Sn in Si(001) under H at Δμ = −0.2 eV
functional: VASP (PBE)
E_surf: 0.453 J/m²
average surface stress τ_avg: 0.485 N/m
distance from a phase boundary: 0.076 eV
ΔE_seg: -0.183 eV